Computed values

An O atom (neighbours Zn at 1.93 Å (which has 4 O), Zn at 2.02 Å (4 O), Zn at 2.06 Å (4 O), In at 2.14 Å (5 O)) in amorphous In-Zn oxide (In:Zn = 2:1) (defect-free, quenched sample 8, 1 eV broadening, energy scale calibrated to ZnO's measured peak) was studied in LAK with a full core hole on r²SCAN geometries (remark: such values missed their lab check; a learned potential made the glass), where its rising-edge energy at 0.25 Mb in the O K-edge absorption spectrum equals 532.12 eV, its centroid energy of the O K-edge absorption spectrum between 528 and 548 eV equals 538.33 eV, its O K-edge XAS peak position (1st of 2 peaks) equals 534.2 eV and its absorption peak position E_peak at the O K edge (peak 2 of 2) equals 545.5 eV.